Task: estimate the HSE06-D3(BJ)//r²SCAN+rVV10 result for the reaction AsH3(g) → AsH2* + H* (dissociative adsorption) at two bonded surface atoms (bare Si and bare Si) on H/Si(110) surface, H-covered everywhere but the reaction site (1.25 nm² supercell) (remark: r2SCAN+rVV10 missed its lab check on barriers).
Answer: activation barrier (from the adsorbed state) 0.52 eV, transition-state energy (relative to the separated reactants) -0.49 eV and reverse barrier 2.18 eV

Task: estimate the r²SCAN+rVV10 result for the reaction O-H* + Ta(NMe2)5 → O-Ta(NMe2)4* + HNMe2 (Ta(NMe2)5 = pentakis(dimethylamido)tantalum) on methylated amorphous SiO₂ with 2.8 × 10¹⁴ Si-CH₃/cm² and 1.4 × 10¹⁴ OH/cm² (SiOCH model) (surface cell area 1.45 nm²) (remark: this method missed its lab check on barriers; one patch of a glass that a learned potential made; the slab may have a lower form).
Answer: activation barrier (from the adsorbed state) 0.08 eV and transition-state energy (relative to the separated reactants) -0.88 eV

Q: What does r²SCAN+rVV10 give for the reaction O-H* + O-MoO2Cl* → (O)2MoO2* + HCl (later ligand exchange; following O-H* + MoO2Cl2 → O-MoO2Cl* + HCl; the grafted Mo is bonded to two O and one OH of the surface) on hydroxylated monoclinic-phase HfO₂ (001), bridging OH site density 7.6 per nm² (1.06 nm² supercell) (remark: this method missed its lab check on barriers; a lower path may exist; the products lie above the transition state; the saddle covers only part of the step)?
A: The activation barrier is 0.53 eV and the overall barrier (largest rise from any state to a later one, desorption included) is 1.75 eV.

Q: What does HSE06-D3(BJ)//r²SCAN+rVV10 with a ωB97M-V cluster correction give for the etch step (*N)2(*NH)SiF + HCl(g) → (*N)2SiClF···*NH2 (HCl adding across the Si-N back bond (to *NH)) on OH/NH-terminated β-Si₃N₄(0001) (6.0 OH/nm², 6.0 NH/nm²) (cell area 1.50 nm²) (remark: r2SCAN+rVV10 missed its lab check on barriers; the surface is metastable, as it has a lower form)?
A: The activation barrier (from the adsorbed state) is 1.14 eV, the transition-state energy (relative to the separated reactants) is 0.90 eV, the reverse barrier (from an intermediate) is 0.39 eV and the overall barrier (largest rise from any state to a later one) is 1.14 eV.